First-principles data

Compound	Space group	Case	Functional	Remark	Result
SrFeCr2O8	P-3m1, no. 164	neutral strontium self-interstitial (Sr(i)), 36-atom simulation cell, with respect to the elemental phases	DFT-PBEsol	-	ΔE_f -4.7 eV
NbCoNiAl (110)	F-43m, no. 216	4.2 Å slab	DFT-PBEsol	-	computed bandgap energy 0.0 eV
ordered In0.8Ga0.2As0.2Sb0.8 (100)	I-4m2, no. 119	4.5 Å slab	hybrid DFT (HSE06)	-	computed bandgap energy 1.4 eV
NbRu2Zn	Immm, no. 71	-	PET-OMAD-S (machine-learned potential)	-	Voigt–Reuss–Hill shear modulus 88.53 GPa; VRH Young's modulus 234.3 GPa; stiffness matrix element C11 307.6 GPa; stiffness matrix element C12 178.3 GPa; stiffness matrix element C44 109.0 GPa; VRH Poisson's ratio 0.324
Pt3TaTeSe7	-	sheet	r²SCAN+SOC	doubtful	work function φ 4.7 eV
CaSn2Te3	P-3m1, no. 164	-	hybrid DFT (HSE06)	-	computed lowest direct bandgap 0.949 eV
K2PtH4	P4_2/mnm, no. 136	-	DFT-PBEsol	-	V/N 18 A^3/atom
ordered Mg0.5Zn0.5La2	P4/mmm, no. 123	substitutional aluminum on the magnesium site (Al(Mg)), substituted fraction x = 1/4	DFT-PBEsol	-	mean density of states in a window of roughly ±0.4 eV centred on E_F 1.190 states/eV per atom
SbSeCl	C2/m, no. 12	freestanding sheet, 1 layer thick	r²SCAN+D3(BJ)-ATM	-	IP 6.3 eV
Zn3MoN4	Pmn2_1, no. 31	-	SCAN0	-	computed max. energy gap near E_F 4.176 eV; computed energy gap between occupied and unoccupied states 4.176 eV
BaFeP (100)	P4/nmm, no. 129	17.1 Å slab	PET-OMat-S (machine-learned potential)	-	specific surface energy 0.7 J m⁻²
A15 Cr3Ru	-	-	DFT-PBEsol	-	V/N 12 A^3/atom
RhCo7	Fm-3m, no. 225	substitutional manganese on the rhodium site (Mn(Rh)), substituted fraction x = 1/4	DFT-PBEsol	-	energy of substitution 0.2 eV
K4ZnSb2 (10-10)	R-3m, no. 166	5.1 Å slab	DFT-PBEsol	-	IP 2.0 eV
ordered Ge2.5Si4.5C	Pm, no. 6	substitutional tin on the silicon site (Sn(Si)) (site 4 of 9), substituted fraction x = 1/18	SCAN	doubtful: it includes the strain energy of another functional's geometry	energy of substitution 1.1 eV
Nb4W3	-	(0001) film, about 13 Å thick ({111} on the underlying cubic axes), with V for the outermost W	DFT (r2SCAN)	-	total magnetic moment per atom 0.3 μ_B/atom